Computed values

a single Zn adatom on one layer of pseudomorphic Zn on Cu(100) | transition-state theory on r²SCAN+rVV10 (remark: not checked against measurements; the added element's arrangement is assumed; the prefactor is assumed, and may be tenfold off) | adatom-surface atom exchange rate per path at 25 °C: 6e+10 s⁻¹ | adatom-surface atom exchange rate per path at 100 °C: 1.4e+11 s⁻¹